## first transition state in the aqueous cleavage of the Si-O bond of Si(OH)3-OTi(OH)3 (a cluster model of a silicate of Ti) by acid hydrolysis with H3O⁺, 3 further explicit waters, etchant at 1 mol/L, associative path; at this point: Si-O forms
ωB97M-V/SMD//B3LYP-D4 results
Si(central)–O(leaving) Wiberg index: 0.71
charge of the central Si in Knizia's intrinsic atomic orbital scheme: 1.90 e
charge of the departing O atom in the intrinsic atomic orbital basis: -0.85 e
Si-O WBO (bond being formed): 0.22

## isolated neutral K–Cu diatomic system, lowest electronic state found, head-on collision, by centre-of-mass energy
scalar-relativistic PBE0 results
remark: not checked against measurements
minimum approach distance at an energy of 1 eV: 1.879 Å
minimum approach distance at an energy of 3 eV: 1.697 Å
minimum approach distance at an energy of 10 eV: 1.440 Å
minimum approach distance at an energy of 30 eV: 1.197 Å
minimum approach distance at an energy of 100 eV: 0.925 Å
minimum approach distance at an energy of 300 eV: 0.704 Å